First-principles data

With r2SCAN+rVV10, we obtain for Na2AgAs [Cmcm, orthorhombic] a heat of formation of -0.46 eV per atom.
With DFT-r2SCAN, we obtain for CeZr2N4 [C2/m] a heat of formation of -1.74 eV per atom.
With r2SCAN+rVV10, we obtain for ordered Rb0.5Na0.375Li0.125CaI3 [Cm, monoclinic] a heat of formation of -1.72 eV per atom.
With DFT-HSE06, we obtain for K3Ba3NbO7 [R3, rhombohedral] a heat of formation of -2.31 eV per atom.